Calculated properties

With HISS, we obtain for Pt2Sn3 (P63/mmc) an electronic density of states near the Fermi level (within about 0.4 eV) of 0.236 states/eV per atom.

Calculations on an atomically thin sheet of NbMoSe₄ with optB88-vdW yield an electronic density of states near the Fermi level (within about 0.4 eV) of 0.559 states/eV per atom.

Calculations on a neutral Ti vacancy in TiRh4Zn2Al (P4/mmm) (32-atom cell) with r²SCAN+rVV10+SOC yield an electronic density of states near the Fermi level (within about 0.4 eV) of 0.369 states/eV per atom.

Calculations on Cu_Ni (next to 12 Ni) in CoNi₇ (#225) (1 in every 28 substituted) with OFR2 yield an electronic density of states near the Fermi level (within about 0.4 eV) of 1.306 states/eV per atom, a spin polarization ratio near the Fermi energy of -72.15 %, a total magnetization of the cell of 24.35 μB and a largest local spin magnetic moment μ_spin of 1.773 μB.

Calculations on Ba2LiAgCu2As4 (P-4m2) with PBEsol yield an electronic density of states near the Fermi level (within about 0.4 eV) of 0.361 states/eV per atom and an energy of mixing ΔE_mix (reference states: BaAgCuAs₂ and BaLiCuAs₂, both in space group P4/nmm) of -15.08 meV atom⁻¹.

With r²SCAN+D3(BJ), we obtain for ordered Hf₀.₅Zr₀.₅NbS₄ (#12) an electronic density of states near the Fermi level (within about 0.4 eV) of 0.351 states/eV per atom.

With rVV10, we obtain for Sb_Se (site 9 of 9) in Ta₄MoSSe₉ (#8) (1 in every 27 substituted) an electronic density of states near the Fermi level (within about 0.4 eV) of 0.681 states/eV per atom.

Calculations on ScAuGa (#194) with r²SCAN+D3(BJ)-ATM yield an electronic density of states near the Fermi level (within about 0.4 eV) of 0.529 states/eV per atom.

With HSE06, we obtain for S_N (site 3 of 4) in Hf₆ZrN₇ (#12) (1 in every 21 substituted) an electronic density of states near the Fermi level (within about 0.4 eV) of 0.269 states/eV per atom.

With r²SCAN+SOC, we obtain for Zr3NiAuCuAl3 (P3) an electronic density of states near the Fermi level (within about 0.4 eV) of 0.458 states/eV per atom.

With GFN1-xTB (tight binding), we obtain for a neutral Si vacancy (site 7 of 11) in Ge4Si11C (Cm) (32-atom cell) an electronic density of states near the Fermi level (within about 0.4 eV) of 0.223 states/eV per atom.

With HSE12s, we obtain for a neutral Al vacancy (next to 4 Al, 4 Nb and 4 Ni) in NbMoNi2Al4 (P-4m2) (32-atom cell) an electronic density of states near the Fermi level (within about 0.4 eV) of 0.588 states/eV per atom.

With r²SCAN+SOC, we obtain for Re_Mo in Ti₃MoSi₄ (#47) (1 in every 4 substituted) an electronic density of states near the Fermi level (within about 0.4 eV) of 0.577 states/eV per atom.

With HSE06, we obtain for neutral Vac_Te (site 2 of 3) in ordered WVS₂.₅Te₁.₅ (#156) (36-atom simulation cell) an electronic density of states near the Fermi level (within about 0.4 eV) of 0.157 states/eV per atom, a spin polarization ratio near the Fermi energy of 24.53 %, a total magnetization of the cell of 6.071 μB and a largest local spin magnetic moment μ_spin of 1.288 μB.

With r2SCAN, we obtain for Rh4NiAuGa2 (P4/mmm) an electronic density of states near the Fermi level (within about 0.4 eV) of 0.811 states/eV per atom, a spin polarization ratio near the Fermi energy of -15.51 % and a largest local spin magnetic moment μ_spin of 1.003 μB.

Calculations on vanadium incorporated on the W sublattice in hP12-WB₂ (1 in every 16 substituted) with PBEsol yield an electronic density of states near the Fermi level (within about 0.4 eV) of 0.268 states/eV per atom.

Calculations on YSc2RhAl3Si2 (Amm2) with SCAN+rVV10 yield an electronic density of states near the Fermi level (within about 0.4 eV) of 0.321 states/eV per atom.

With MVS, we obtain for Mn substituting for Mg in MgTiFe4 (F-43m) (1 in 4) (remark: doubtful) an electronic density of states near the Fermi level (within about 0.4 eV) of 0.720 states/eV per atom, a spin polarization ratio near the Fermi energy of -57.44 %, a total magnetization of the cell of 35.41 μB and a largest local spin magnetic moment μ_spin of 3.539 μB.

With TM, we obtain for Ti₄SnN₂O (#187) an electronic density of states near the Fermi level (within about 0.4 eV) of 0.527 states/eV per atom.

With HSE06, we obtain for CoNiSi (Pnma) an electronic density of states near the Fermi level (within about 0.4 eV) of 0.520 states/eV per atom.

Calculations on a neutral S vacancy (site 2 of 3) in HfZrS3Te (P-3m1) (36-atom cell) with rev-vdW-DF2 yield an electronic density of states near the Fermi level (within about 0.4 eV) of 0.383 states/eV per atom.

With r²SCAN-L, we obtain for Zn_Au (next to 3 Mg and 6 Sc) in MgScAu (#189) (1 in every 9 substituted) an electronic density of states near the Fermi level (within about 0.4 eV) of 0.808 states/eV per atom.

With mBEEF, we obtain for HfWO₄ (#109) an electronic density of states near the Fermi level (within about 0.4 eV) of 0.369 states/eV per atom.

Calculations on Co_Ni in Mo₂RuNi (#123) (1 in every 8 substituted) with r2SCAN yield an electronic density of states near the Fermi level (within about 0.4 eV) of 0.658 states/eV per atom.

With PBEsol, we obtain for an atomically thin sheet of ordered PtS₀.₅Se₁.₅ an electronic density of states near the Fermi level (within about 0.4 eV) of 0.010 states/eV per atom.

With vdW-DF2, we obtain for neutral N_As (next to 3 Al and 1 In) in InAl₂N₂As (#8) (36-atom simulation cell) an electronic density of states near the Fermi level (within about 0.4 eV) of 0.058 states/eV per atom.

With r²SCAN-L, we obtain for HfNb₂Al₂ (#127) an electronic density of states near the Fermi level (within about 0.4 eV) of 0.672 states/eV per atom.

With r2SCAN, we obtain for In_Au in AuCuAl (#40) (1 in every 12 substituted) an electronic density of states near the Fermi level (within about 0.4 eV) of 0.228 states/eV per atom.

Calculations on TiTaC₂ (#166) with HSE12s yield an electronic density of states near the Fermi level (within about 0.4 eV) of 0.208 states/eV per atom.

With r2SCAN, we obtain for Ti₂Al₅ (#139) an electronic density of states near the Fermi level (within about 0.4 eV) of 0.650 states/eV per atom.

Calculations on neutral Y_Sr in SrLaY₂Co (#123) (30-atom simulation cell) with WC yield an electronic density of states near the Fermi level (within about 0.4 eV) of 1.269 states/eV per atom.

Calculations on Sn_Al in Sr₃NiAl₃Ge₂ (#189) (11.1% Sn doping) with HSE06 yield an electronic density of states near the Fermi level (within about 0.4 eV) of 0.300 states/eV per atom.